First-principles data

rev-vdW-DF2 on r2SCAN+rVV10 geometries predicts that the reaction Si-O + HBr → Si-Br + H-O of one molecule with one Si-O bond in amorphous SiO2 with one OH group per six Si atoms (Si36O75H6 model) (attack at the Si of one SiO4 unit, 1.59 Å bond taken as typical, leaving O shared by 2 Si with a bridging angle of 172°) (remark: barely checked against measurements; the glass is a bond-switching model; probably about 0.2 eV too low, to judge by coupled cluster on molecules; the attacked bond doesn't fully break) has a TS energy (relative to the isolated molecule and bare glass) of 1.55 eV and a transition-state energy above the molecule's lowest state beside the bond of 0.96 eV.
r2SCAN+rVV10 gives the reaction Ge-Se + NH3 → Ge-NH2 + H-Se of one molecule with one Ge-Se bond in amorphous-phase GeSe (a 2.4 Å bond chosen as representative, in a 94° Ge–Se–Ge bridge, with 2 Se and 2 Ge on the attacked Ge and 2 Ge on the leaving Se) (remark: barely checked against measurements; a learned potential made the glass; other bonds change too; probably about 0.2 eV too low, to judge by coupled cluster on molecules; a higher saddle may lie on the way) a TS energy (relative to the isolated molecule and bare glass) of 1.72 eV and a transition-state energy above the molecule's lowest state beside the bond of 1.44 eV.
r2SCAN+rVV10 gives the reaction Nb-O + H2 → Nb-H + H-O of one molecule with one Nb-O bond in amorphous-phase Nb2O5 (attack at the Nb of one NbO7 unit, 1.89 Å bond taken as typical, leaving O shared by 2 Nb with a bridging angle of 139°) (remark: barely checked against measurements; a learned potential made the glass; other bonds change too; probably about 0.2 eV too low, to judge by coupled cluster on molecules; the search is unsure in glasses with a metal; reducing the cations instead may be far more favourable; the attacked bond doesn't fully break) a TS energy (relative to the isolated molecule and bare glass) of 1.91 eV and a transition-state energy above the molecule's lowest state beside the bond of 1.88 eV.
rev-vdW-DF2 on r2SCAN+rVV10 geometries predicts that the reaction Si-H + HBr → Si-Br + H2 of one molecule with one Si-H bond in amorphous Si:H at 10 at.% H concentration (cell composition H12Si108) (attack on Si at one representative 1.5 Å bond, its nearest-neighbour distances being 1.50 Å to H and 2.33, 2.35 and 2.48 Å to Si, with the outgoing H attached to 1 Si) (remark: barely checked against measurements; a learned potential made the glass; some cells of the glass have a lower form; probably about 0.2 eV too low, to judge by coupled cluster on molecules) has a TS energy (relative to the isolated molecule and bare glass) of 1.00 eV.
r2SCAN+rVV10 predicts that the reaction Si-C + CH3OH → Si-OCH3 + H-C of one molecule with one Si-C bond in H-containing amorphous SiOCN (11 at.% H, simulated as Si40O40N18C10H14) (one typical bond, r = 1.84 Å, θ(Si–C–X) = 105°/109°/114°, nearest neighbors of attacked Si: 1 O and 3 C, of leaving C: 2 H and 2 Si) (remark: barely checked against measurements; the glass is a bond-switching model; probably about 0.2 eV too low, to judge by coupled cluster on molecules) has a TS energy (relative to the isolated molecule and bare glass) of 2.64 eV and a transition-state energy above the molecule's lowest state beside the bond of 3.45 eV.
rev-vdW-DF2 on r2SCAN+rVV10 geometries gives the reaction Si-Si + NH3 → Si-NH2 + H-Si of one molecule with one Si-Si bond in silicon-rich amorphous SiN:H containing 13 at.% hydrogen (modeled as Si52N56H16) (selected typical bond: 2.34 Å, target Si coordination: 3 N and 1 Si, leaving Si coordination: 2 N and 2 Si, angles to the bond at the leaving atom: 98°, 118°, 121°) (remark: barely checked against measurements; the glass is a bond-switching model; other bonds change too; probably about 0.2 eV too low, to judge by coupled cluster on molecules; leaves out any barrier to the bond's final parting) a TS energy (relative to the isolated molecule and bare glass) of 2.38 eV.
ωB97M-V//r2SCAN+rVV10 predicts that the reaction O-H* + AlMe3 → O-AlMe2* + CH4 (first ligand exchange) on hydroxylated m-HfO2(-111) (2.3 terminal OH, 2.3 bridging OH and 2.3 H2O per nm²) (in-plane supercell area 1.31 nm²) (remark: r2SCAN+rVV10 missed its lab check on barriers) has an apparent activation energy (TS relative to the separated reactants) of -0.98 eV and an energy barrier of the reverse surface reaction, from adsorbed products of 2.38 eV.
PBE0-D3(BJ) on r2SCAN+rVV10 geometries predicts that the reaction Ti-O + H2 → Ti-H + H-O of one molecule with one Ti-O bond in amorphous-phase SrTiO3 (search over bonds of this kind, lowest result) (remark: barely checked against measurements; a learned potential made the glass; probably about 0.2 eV too low, to judge by coupled cluster on molecules; the search is unsure in glasses with a metal; reducing the cations instead may be far more favourable; the attacked bond doesn't fully break) has a TS energy (relative to the isolated molecule and bare glass) of 0.62 eV.
r2SCAN+rVV10 predicts that the reaction Si-C + HBr → Si-Br + H-C of one molecule with one Si-C bond in CH2-bridged OSG (SiCOH) with CH2 at 25% of the bridging sites (modeled as Si32C16O48H32) (one bond selected for low E_TS, r = 1.87 Å, θ(Si–C–X) = 108°/108°/120°, nearest neighbors of attacked Si: 2 O and 2 C, of leaving C: 2 H and 2 Si) (remark: barely checked against measurements; the glass is a bond-switching model; probably about 0.2 eV too low, to judge by coupled cluster on molecules) has a TS energy (relative to the isolated molecule and bare glass) of 0.96 eV and a transition-state energy above the molecule's lowest state beside the bond of 1.14 eV.
r2SCAN on r2SCAN+rVV10 geometries predicts that the reaction Si-C + HCl → Si-Cl + H-C of one molecule with one Si-C bond in a-SiOC (9 at.% C, H-free, Si42C10O64 supercell) (r(Si–C) = 1.97 Å, one bond selected for low E_TS, attacked Si CN = 2 (O) + 2 (C), leaving C CN = 4 (Si), θ(Si–C–Si) = 84°/104°/129° to this bond) (remark: barely checked against measurements; the glass is a bond-switching model; probably about 0.2 eV too low, to judge by coupled cluster on molecules) has a TS energy (relative to the isolated molecule and bare glass) of 1.40 eV and a transition-state energy above the molecule's lowest state beside the bond of 1.47 eV.
RPBE//r2SCAN+rVV10 gives the etch step (*N)(*O)2Si(NH2) + HF(g) + NH3(g) → (*O)2SiF(NH2) + *NH + NH3(g) (HF breaking the Si-N back bond, with NH3 as the proton's relay) on a-Si2N2O slab carrying 1.7 NH2, 3.4 OH and 3.4 NH per nm² of surface (at the silicon atom that originally has 1.63 and 1.64 Å Si-O bonds and 1.71 and 1.72 Å Si-N bonds, losing the 1.72 Å bond, 1.18 nm² per cell) (remark: r2SCAN+rVV10 missed its lab check on barriers; a higher saddle may lie on the way; its edge-sharing tetrahedra may be unusually reactive; one patch of a glass that a learned potential made; one site of one small amorphous model; the surface is metastable, as it has a lower form) an E(TS) − E(separated reactants) of 0.63 eV and a reverse barrier from an intermediate of 1.18 eV.
PBE0-D3(BJ) on r2SCAN+rVV10 geometries predicts that the reaction Si-O + HCl → Si-Cl + H-O of one molecule with one Si-O bond in x = 1.75 composition of a-SiOₓ modeled by Si40O70 (at one Si–O bond (1.65 Å) chosen for its low-lying transition state, where the attacked Si has 3 O and 1 Si neighbors and the leaving O has 2 Si neighbors and a bond angle of 135°) (remark: barely checked against measurements; the glass is a bond-switching model; probably about 0.2 eV too low, to judge by coupled cluster on molecules) has a TS energy (relative to the isolated molecule and bare glass) of 0.28 eV and a transition-state energy above the molecule's lowest state beside the bond of 0.58 eV.
r2SCAN+rVV10 predicts that the reaction Si-N + HBr → Si-Br + H-N of one molecule with one Si-N bond in H-containing amorphous SiBCN (8 at.% H, simulated as Si28B24N54C8H10) (search over bonds of this kind, lowest result) (remark: barely checked against measurements; the glass is a bond-switching model; this glass's gap and easiest reactions may be those of defects; probably about 0.2 eV too low, to judge by coupled cluster on molecules; the molecule may have easier ways to react; may be too high, as the bonds picked for it gave no value; the attacked bond doesn't fully break) has a TS energy (relative to the isolated molecule and bare glass) of 6.82 eV.
PBE0-D3(BJ) on r2SCAN+rVV10 geometries predicts that the reaction Si-CH3 + CH3OH → Si-OCH3 + CH4 of one molecule with one Si-CH3 bond in organosilicate glass (SiCOH) with CH3/Si = 1/3 (Si30C10O55H30 model) (one bond selected for low E_TS, r = 1.83 Å, θ(Si–C–X) = 108°/112°/113°, nearest neighbors of attacked Si: 3 O and 1 C, of leaving C: 3 H and 1 Si) (remark: barely checked against measurements; the glass is a bond-switching model; probably about 0.2 eV too low, to judge by coupled cluster on molecules) has a TS energy (relative to the isolated molecule and bare glass) of 1.49 eV and a transition-state energy above the molecule's lowest state beside the bond of 1.96 eV.
rev-vdW-DF2//r2SCAN+rVV10 predicts that the etch step (*Si)GeBr3 + Br(g) → *Si• + GeBr4(g) (Br• breaking the last Ge-Si back bond, from the Ge side) on Si(111), with one H on each top Si atom (1.15 nm² cell) (remark: r2SCAN+rVV10 missed its lab check on barriers; a barrierless path may exist; semilocal DFT tends to lower or remove radicals' barriers; without the halogen atom's spin-orbit coupling) has an energy of the transition state relative to the isolated reactants of -0.06 eV.
r2SCAN+rVV10 predicts that the reaction Si-O + CH3OH → Si-OCH3 + H-O of one molecule with one Si-O bond in Si28B6P4O75 model of BPSG with three B and two P for every 14 Si (averaged over 3 representative bonds) (remark: barely checked against measurements; the glass is a bond-switching model; probably about 0.2 eV too low, to judge by coupled cluster on molecules; at some sites a higher saddle may lie on the way) has a TS energy (relative to the isolated molecule and bare glass) of 1.64 eV and a transition-state energy above the molecule's lowest state beside the bond of 1.58 eV.